Computed values

* Sn6Cd2TeSe7 (I4/mmm): PET-OMAD-S (machine-learned potential) V/N 25.9 Å3/atom